Calculations on an isolated neutral P–Tc atom pair (lowest electronic state found, relative to the separate atoms) with scalar-relativistic r²SCAN (remark: not checked against measurements) yield an interaction energy (0.5 Å apart) of 1203.5 eV, an interaction energy (0.6 Å apart) of 689.0 eV, an interaction energy (0.7 Å apart) of 421.4 eV and an interaction energy (0.8 Å apart) of 265.5 eV.